Crystal	Space group	Case	Functional	net magnetization [μ_B/atom]
VPtSe2Te2	Cm	spins parallel	LDA	0.12